With HSE12s, we obtain for HfPt2S4Se2 in P-3m1, No. 164 (lattice parameters set to HfSn2S4Se2 values) a calculated bandgap of 1.62 eV.
Calculations on AgCuAl2 in Pmm2, No. 25 with WC yield a calculated bandgap of 0.00 eV.
Calculations on InGa3As2Sb2 in R3m, No. 160 with hybrid DFT (HSE06) yield a calculated bandgap of 0.00 eV.
With hybrid DFT (HSE06), we obtain for CaTl2SnSe4 in I-42m, No. 121 a calculated bandgap of 1.41 eV.
Calculations on Li2CuP in F-43m, No. 216 with DFT-PBEsol yield a calculated bandgap of 1.16 eV.
Calculations on Nb10PbSi in C2/m, No. 12 with hybrid DFT (HSE06) yield a calculated bandgap of 0.00 eV.
Calculations on TiSn in P63/mmc, No. 194 with HISS yield a calculated bandgap of 0.00 eV.
With DD-RSH-CAM, we obtain for Al4SnSiTe2 in I-4 (on the lattice of Al4SnSiSe2) a calculated bandgap of 1.23 eV.
Calculations on La2PtCuP2 in P-6m2 with rMS-RPBEl yield a calculated bandgap of 0.00 eV.
With DFT-PBEsol, we obtain for ordered Hg0.25Cd0.75S in P-4m2, No. 115 (lattice parameters set to HgZn3S4 values) a calculated bandgap of 0.85 eV.
Calculations on AgSn in Pmma, No. 51 (lattice parameters set to AgAl values) with hybrid DFT (HSE06) yield a calculated bandgap of 0.00 eV.
Calculations on ordered Cd0.5Zn0.5S in I-42d, No. 122 with HSE12s yield a calculated bandgap of 2.72 eV.